[DFT (r2SCAN)] Ge-I, sulfur–oxygen complex (S_Ge–O_i), at the measured lattice, charge +2, Cs symmetry, local vibrational mode: the 2nd highest of 3: Δω_harm (¹⁶O → ¹⁸O at the defect O) = -15.1 cm⁻¹
[RPBE//rev-vdW-DF2] adsorbed Al(CH3)Cl2 → adsorbed Al(CH3)Cl + adsorbed Cl on θ-CuAl2(101) with Al/Cu termination: forward barrier Ea,fwd, referenced to the adsorbed reactant = 0.01 eV, energy of the activated complex relative to the reactant in the gas phase = -0.55 eV
[DFT (r2SCAN)] a-InZnO (In:Zn = 5:1), O atom (bonded to 4 In; 3.57 Å from the defect) at interstitial H (charge -1; as a hydroxyl; nearest metals In at 2.4 Å, Zn at 2.5 Å, In at 2.7 Å, In at 2.9 Å and In at 2.9 Å) (remark: such values missed their lab check; a learned potential made the glass; it may ionize in a larger cell; metals trap two of the electrons, and in HSE06 such forms are almost never as stable as charge +1): ¹⁷O quadrupole coupling C_Q (eQV_zz/h) = -2.13 MHz, quadrupolar asymmetry = 0.64
[rev-vdW-DF2] reaction Ni(CH2CHCH2)(Cp)* → Ni(CH2CCH2)(Cp)* + H* on Si-terminated NiSi2(111) precovered with 15.6 Ni per nm², cell cross-section 1.15 nm^2: carbon-hydrogen distance in the activated complex (bond being broken) = 2.35 Å, rigid-slab imaginary frequency at the first-order saddle point, given as a positive number = 131 cm⁻¹, net Bader charge of the adsorbate at the transition state = -0.80 e, E_ZPE(TS) − E_ZPE(IS) = -0.16 eV
[DFT (r2SCAN)] zinc-blende InP (F-43m), Cd on In's site next to Si on In's site, charge 0, Cs symmetry, local vibrational mode: the 8th highest of 8 found about its light atoms, in a phonon gap (remark: its lab check passed, but had no case like this; further local modes may be missing): harmonic frequency = 201 cm⁻¹, wavenumber ν̃ in the harmonic approximation (Si-30 replacing Si-28 on the defect's Si site) = 200 cm⁻¹
[hybrid DFT (HSE06)] As vacancy with added O near the Al2O3/As-terminated GaAs(001) interface, top interface Al2O3/GaAs(001) with As termination, no. 1, 0.7 Å on the GaAs side (remark: one site in one model; the defect moves or rebonds away from this site; includes a wider rearrangement of the stack; not checked against measurements): binding energy Eb referenced to an isolated O atom, positive for a bound state, with the defect charge unchanged at +1 = 8.36 eV, binding energy Eb referenced to an isolated O atom, positive for a bound state, with the defect charge unchanged at 0 = 7.51 eV, binding energy with respect to free atomic oxygen (positive if favorable) for a Fermi level at the GaAs valence band edge = 8.35 eV
[optB86b-vdW on r²SCAN geometries] ZrSi2 (Cmcm), Fe migration by the vacancy mechanism, on Zr's site, paired with a vacancy of Zr, axes c < a < b (remark: not checked against measurements; activation energies built on it missed their lab check): activation energy for migration in the [100] direction = 3.45 eV, in-plane (010) migration barrier, upper bound = 3.56 eV, Em (3D), upper bound = 5.01 eV, peak energy of the highest impurity–vacancy exchange step, measured from the most strongly bound impurity–vacancy pair = 2.42 eV
[RPBE on r²SCAN geometries] AlRh (Pm-3m, no. 221), iron dopant on an aluminum site (Fe_Al) (remark: not checked against measurements): Fe impurity formation energy, referenced to bulk Fe and bulk Al = 1.74 eV
[DFT-PBEsol] α-cristobalite SiO2(101) with 4.9 single silanols per nm², band of the rock of CH3 bonded to N (mixed with the antisymmetric N-C stretch of CH3 bonded to N; the 2nd highest in wavenumber of 3 such; 8 modes per cell) at the reacting site before the step O-Mo(NMe2)3* → O-MoH(NMe2)2* + MeN=CH2 (earlier: Mo(NMe2)4 binds at O-H and loses NMe2 as HNMe2), 1.6 nm² cell (remark: not checked against measurements; rough, from few k-points): per-cell infrared absorption intensity summed over x and y in the surface plane = 41 km/mol
[binary-encounter-Bethe (BEB) theory on G0W0 levels//ωB97X-D3(BJ)] gaseous NOI, name: iodooxonitrogen (remark: not checked against measurements): total electron-impact ionization cross section Q_ion(10 eV) = 0.0481 Å², total electron-impact ionization cross section Q_ion(12 eV) = 1.07 Å², total electron-impact ionization cross section Q_ion(15 eV) = 2.46 Å², total electron-impact ionization cross section Q_ion(20 eV) = 4.22 Å², total electron-impact ionization cross section Q_ion(30 eV) = 6.66 Å², total electron-impact ionization cross section Q_ion(50 eV) = 8.37 Å²
[HSE06 on r²SCAN geometries] In-Ga-Zn oxide (amorphous, 5:1:6 metal atomic ratio), In atom (bonded to 4 O at 2.02 to 2.15 Å), defect-free, melt-quenched sample 7 (remark: such values missed their lab check, which had only other elements; a learned potential made the glass): quadrupole coupling constant C_Q of ¹¹⁵In = 288 MHz
[ωB97M-V//ωB97X-D3(BJ)] the gas-phase addition MoO2(acac)2 + SiH4 → Mo(SiH3O)(acac)2(OH), acac: acetylacetonate (remark: not checked against measurements): enthalpy change of the reaction at 298 K = -154.3 kJ mol⁻¹, Gibbs free energy of reaction at 100 °C and 1 bar = -108.0 kJ mol⁻¹, Gibbs free energy of reaction at 200 °C and 1 bar = -94.8 kJ mol⁻¹, Gibbs free energy of reaction at 300 °C and 1 bar = -81.8 kJ mol⁻¹, Gibbs free energy of reaction at 400 °C and 1 bar = -68.9 kJ mol⁻¹